Calculated properties

bare W(110) versus amorphous Si3N4 with surface densities of 4.3 nm⁻² NH2 and 4.3 nm⁻² NH, initial uptake of AlCl3 after the inhibitor (dimethylamino)trimethylsilane (100 Pa; a full layer wherever it stays), P_prec = 10 Pa by transition-state theory on r2SCAN+rVV10 (no better than guessing on published processes) (remark: this method missed its lab check on sticking probabilities; first steps on ideal surfaces, not a film's selectivity; one patch of a glass that a learned potential made; the slab has a lower form; this approach missed its lab check on selectivity; uptake on Si3N4 may be too high; uptake on W(110) is rough) → log10 of the uptake rate on W(110) over that on Si3N4 (150 °C) 0.0, log10 of the uptake rate on W(110) over that on Si3N4 (250 °C) 0.0, log10 of the uptake rate on W(110) over that on Si3N4 (350 °C) -0.2